- PbSb2O6-type CaSb2O6 (P-31m): DD-r²SCANH with spin-orbit coupling DD-r²SCANH direct–fundamental gap difference E$_{g}$,dir − E$_{g}$ 0.31 eV
- rhombohedral SnIn$_{3}$Ni$_{4}$Zr$_{4}$Li$_{3}$ (R3m, no. 160): HSE volume per atom 16.3 Å^3/atom
- trigonal In$_{2}$Bi$_{2}$Se$_{5}$ (P$\bar{3}$m1, no. 164): r²SCAN+rVV10 volume per atom 27.1 Å^3/atom
- tetragonal NiLi$_{2}$Si$_{2}$ (I4$_{1}$/amd, no. 141): HSE net spin moment 0.00 μ_B/atom
- hexagonal TiZr$_{5}$Sc$_{3}$ (P$\bar{6}$2m, no. 189): r²SCAN calculated VBM–CBM gap 0.00 eV
- Heusler AlTiRu$_{2}$ (Fm$\bar{3}$m, no. 225): r²SCAN shear modulus G 98 GPa, E 257 GPa
- tetragonal In$_{2}$MgSiP$_{4}$ (I$\bar{4}$2m, no. 121): TASK calculated smallest vertical gap minus fundamental gap at the TASK level 0.09 eV
- monoclinic SiB$_{4}$O$_{8}$ (C2, no. 5), temperature: 300: Boltzmann equation in r²SCAN average lattice thermal conductivity at 300 K (r2SCAN) 55.6 W/m·K, minimum over directions of the lattice thermal conductivity κ$_{l}$ at 300 K from r2SCAN Boltzmann transport 43.60 W/m·K, κ$_{ph}$ anisotropy ratio (max/min, 300 K, r2SCAN-BTE) 1.69, mean phonon Γ/ω at 300 K (r2SCAN BTE) 0.45 %, wave-like tunneling fraction of the lattice thermal conductivity at 300 K from the Boltzmann transport equation with r2SCAN 0.35 %
- (350)-oriented tetragonal Ti$_{2}$Ga$_{2}$O$_{7}$ surface (I4/m, no. 87): r²SCAN specific surface energy 1.10 J m⁻²
- cubic ScTl$_{2}$NaF$_{6}$ (Fm$\bar{3}$m, no. 225): r²SCAN ΔH$_{f}$ -3.12 eV per atom
- rhombohedral Sn$_{2}$MgSrO$_{6}$ (R3, no. 146): r²SCAN density 5.82 g/cc, decomposition energy ΔE$_{d}$ (compound minus competing phases) 61 meV/atom, cohesive energy E$_{c}$ 5.05 eV per atom
- Hg3UO6 (R-3), temperature: 300: Boltzmann equation in the hybrid HSE06 κ$_{l}$,avg (HSE06, T = 300 K) 1.28 W/m·K, lowest principal lattice thermal conductivity (LTC) at 300 K from an HSE06 phonon BTE calculation 0.95 W/m·K, lattice thermal conductivity anisotropy ratio κ$_{max}$/κ$_{min}$ at 300 K (BTE, HSE06) 1.51, average phonon broadening relative to mode frequency at 300 K from the BTE with the HSE06 hybrid functional 3.25 %, coherence fraction κ$_{C}$/κ$_{L}$ at 300 K (HSE06, BTE) 22.56 %
- TaNbN2 (P-6), (10-12) surface: r²SCAN specific surface energy 2.49 J m⁻²
- trigonal Al$_{3}$ScSe$_{6}$ (P$\bar{3}$1c, no. 163): a learned potential, quasi-harmonic to first order, on a structure that the potential relaxed and DFT didn't direction-averaged linear CTE at 300 K (MLIP) 11.8 10⁻⁶/K, MLIP-predicted mean CLTE, 300 K to 1000 K 12.3 10⁻⁶/K, mean Grüneisen constant at 300 K using a machine-learned force field 0.41, thermal pressure coefficient at 300 K from a machine-learning potential 0.48 MPa/K, lattice thermal expansion coefficient (1/a)(da/dT) at 300 K with an ML potential 15.3 10⁻⁶/K, α$_{b}$ (300 K, MLIP) 15.3 10⁻⁶/K
- MgCo (Fd-3m), double counting: fixed, bands: r2scan, kelvin: 600: r²SCAN+DMFT at 600 K with a fixed double counting sensitivity of the electrical resistivity to a factor-of-ten decrease in the assumed scattering rate 71 %
- hexagonal V$_{3}$SiC$_{2}$ (P6$_{3}$/mmc, no. 194): r²SCAN RMS Fermi velocity v$_{F}$,rms 3.33 10⁵ m/s, ħω_p,a 4.80 eV, plasma frequency along the b axis 4.80 eV, ω$_{p}$,c 2.72 eV